Computed values

formula; space group; case; theory; result
NiPt2TiSi4; Pm; uniaxially strained by -1% along [010]; LDA; DOS near EF (about ±0.2 eV) 0.581 states/eV per atom
Ni6CoMn; R-3m; -; PBE; "DOS near EF (about ±0.2 eV) 1.292 states/eV per atom; spin polarisation near the Fermi level -48.92 %; maximum local spin moment 3.258 μB"
α-Sn; Fd-3m; -; r2SCAN+D3(BJ); DOS near EF (about ±0.2 eV) 0.024 states/eV per atom
B2 AlCo; -; uniaxially strained by +1.5% along [001]; PBEsol; "DOS near EF (about ±0.2 eV) 0.419 states/eV per atom; strain energy per atom 1.857 meV per atom; longitudinal stress in uniaxial tension (+) or compression (−) 3.155 GPa"
cubic VSrO3; Pm-3m; -; PBE; DOS near EF (about ±0.2 eV) 0.344 states/eV per atom
Ni3CoGe2Si2; Pm; (001) in-plane biaxial strain of -2.25%; PBE; "DOS near EF (about ±0.2 eV) 0.319 states/eV per atom; strain energy per atom 11.50 meV per atom; mean biaxial stress (tension positive) -6.417 GPa"
MoW2TaP4; Amm2; -; BLYP; DOS near EF (about ±0.2 eV) 0.384 states/eV per atom
Mo4Ta3Ti; Cmm2; (010) in-plane biaxial strain of +1%; PBEsol; "DOS near EF (about ±0.2 eV) 0.908 states/eV per atom; strain energy per atom 2.853 meV per atom; mean biaxial stress (tension positive) 3.144 GPa"